Simulation summary

When Ir substituting for Zr (IrZr) in monoclinic ZrO₂ (No. 14) (net magnetization 0 μB (q = -1), 1 μB (q = -2)) is calculated with HSE06 (remark: a lower electronic state was found; one charge is never the lowest (negative U); such values missed their lab check), the relaxation energy in charge state -1, from the equilibrium geometry of charge state -2 is 3.04 eV.